DFT results

| Compound | Symmetry | Functional | R(450 nm) [%] | R(550 nm) [%] | R(633 nm) [%] | R(650 nm) [%] |
|---|---|---|---|---|---|---|
| rhombohedral In2AuS | R-3m | r²SCAN | 55 | 59 | 63 | 64 |